{"formula": "CdZn3Sb8", "sg": "C2", "case": "temperature: 900, bands: hse06, carriers: electrons, doping: 19", "xc": "perturbation theory (r2SCAN)", "optical dielectric constant (AMSET input)": 12.8}
{"formula": "orthorhombic Ge1 O4 Si1", "sg": "C2221", "xc": "DFT-HSE06", "calculated E_g [eV]": 6.4}
{"formula": "orthorhombic Pd5 Te4", "sg": "Pmm2", "xc": "DFT-r2SCAN", "mass per unit volume [g/cm^3]": 8.35, "energy relative to the most stable decomposition products [meV per atom]": 107, "crystal binding energy relative to isolated atoms [eV atom⁻¹]": 3.57, "density of states at the Fermi energy [per eV per atom]": 0.83}
{"formula": "V2CrMnSi", "sg": "R3m", "xc": "DFT-r2SCAN", "modulus of elasticity in shear [GPa]": 112, "elastic modulus (E) [GPa]": 262}